Computed values

scandium indium nitride Sc3In2N5 (space group C2/m, monoclinic)
functional: DFT (LDA)
electron effective mass m*: 0.47 m₀

WSSe (space group R3m, rhombohedral), two-dimensional crystal, 2 monolayers
functional: WC
remark: doubtful
electron effective mass m*: 0.37 m₀

CsRbO6Cl2 (space group R3m, rhombohedral)
functional: LAK
electron effective mass m*: 1.51 m₀

ScInGaAlS6 (space group R3, rhombohedral)
functional: PW91
remark: doubtful
electron effective mass m*: 0.79 m₀

MgP2SnS6 (space group C2), sheet, 1 layer
functional: r2SCAN+rVV10
electron effective mass m*: 0.67 m₀

Al5P2As3 (space group I-4m2, tetragonal)
functional: DFT-PBEsol
remark: doubtful
electron effective mass m*: 0.32 m₀

Na4B2O5 (space group C2/c)
functional: DFT (LDA)
electron effective mass m*: 0.52 m₀

W3MoS6Se2 (space group Cm, monoclinic), two-dimensional crystal, layer number N = 1
functional: optB88-vdW
electron effective mass m*: 0.48 m₀

tungsten molybdenum telluride WMoTe4 (space group Cm, monoclinic)
functional: vdW-DF-cx
remark: doubtful
electron effective mass m*: 0.52 m₀

ZrSnGe2O8 (space group C222, orthorhombic)
functional: DFT-r2SCAN
electron effective mass m*: 0.39 m₀

PtZnO2 (space group P4/nmm), sheet, 2 layers
functional: DFT (LDA)
remark: doubtful: the result may have an error that comes from the set-up or the analysis
electron effective mass m*: 0.15 m₀

HfSSe (space group P3m1, trigonal), two-dimensional crystal, layer number N = 1
functional: DFT-r2SCAN
electron effective mass m*: 0.39 m₀

MgGeN2 (magnesium germanium nitride) (space group R3m, rhombohedral)
functional: DFT-PBEsol
remark: doubtful: the gap is so narrow that the bands may be inverted
electron effective mass m*: 0.10 m₀

SiSSe, two-dimensional crystal
functional: DFT-r2SCAN
electron effective mass m*: 0.25 m₀

Cu3TaSe3S (space group R3m, rhombohedral)
functional: DFT-r2SCAN
electron effective mass m*: 1.10 m₀

Pd3P2S8 (palladium thiophosphate) (space group P-3m1, trigonal), two-dimensional crystal, 3 monolayers
functional: DFT (LDA)
electron effective mass m*: 1.63 m₀

ScInO3 (space group R32)
functional: DFT-PBE
electron effective mass m*: 0.35 m₀

Al4InP3Sb2 (space group Cm, monoclinic)
functional: DFT-r2SCAN
electron effective mass m*: 0.37 m₀

Ga4Al2PN5 (space group C2, monoclinic)
functional: DFT-PBEsol
electron effective mass m*: 0.18 m₀

rubidium potassium fluoride Rb2KF3 (space group C2/c, monoclinic)
functional: DFT-PBEsol
electron effective mass m*: 0.49 m₀

MgZnCl4 (space group P2/m), sheet, 1 layer
functional: PBEsol+D3(BJ)
electron effective mass m*: 1.97 m₀

copper aluminum hafnium oxide CuAlHf2O6 (space group R3, rhombohedral)
functional: BLYP
electron effective mass m*: 0.51 m₀

In4Se3S (space group Pm)
functional: DFT-PBEsol
electron effective mass m*: 0.17 m₀

tin tungsten oxide SnWO5 (space group Pm, monoclinic)
functional: rSCAN
remark: doubtful
electron effective mass m*: 1.74 m₀

Mo3SeS5 (space group Cm, monoclinic)
functional: PBE+D3(BJ)
remark: doubtful
electron effective mass m*: 0.88 m₀

vanadium iron bismuth antimonide V4Fe4Bi3Sb (space group P-43m, cubic)
functional: DFT-r2SCAN
electron effective mass m*: 0.64 m₀

Y3TlZnAsP3 (space group R3m)
functional: DFT-PBE
electron effective mass m*: 0.72 m₀

Ge8S4Te3Se (space group Cm, monoclinic)
functional: DFT (LDA)
electron effective mass m*: 0.34 m₀

ScGaAl2O6 (space group R3)
functional: BLYP
electron effective mass m*: 0.55 m₀

AlGa2As2Sb (space group P1, triclinic)
functional: DFT-PBE
remark: doubtful: the gap is so narrow that the bands may be inverted
electron effective mass m*: 0.03 m₀

Ge2AsP (space group Cm, monoclinic)
functional: PBE+D3(BJ)
remark: doubtful: the gap is so narrow that the bands may be inverted
electron effective mass m*: 0.13 m₀

hafnium titanium vanadium oxide Hf2TiVO8 (space group Cm, monoclinic)
functional: DFT-PBE
remark: doubtful
electron effective mass m*: 2.77 m₀